PBE run on Ga1 N1 O4 in No. 154 finished: density = 3.861 g/cm³, mean distance to the nearest neighbour = 1.471 Å, lattice constant a = 4.506 Å, lattice constant c = 10.84 Å, mean distance from the Ga site to its 4 nearest neighbours = 1.898 Å
PBEsol run on lithium gold oxide (Li3AuO) in No. 221 finished: density = 6.526 g/cm³, mean distance to the nearest neighbour = 2.114 Å, lattice constant a = 3.904 Å, mean distance from the Li site to its 2 nearest neighbours = 1.952 Å
PBEsol run on sodium gallium sulfide (NaGaS2) in No. 122 finished: density = 2.903 g/cm³, mean distance to the nearest neighbour = 2.398 Å, lattice constant a = 6.334 Å, lattice constant c = 8.946 Å, mean distance from the Ga site to its 6 nearest neighbours = 2.809 Å
PBEsol run on lead aluminum hafnium oxide (PbAl2HfO6) in No. 155 finished: density = 8.553 g/cm³, mean distance to the nearest neighbour = 1.970 Å, lattice constant a = 5.292 Å, lattice constant c = 12.87 Å, mean distance from the Pb site to its 3 nearest neighbours = 2.389 Å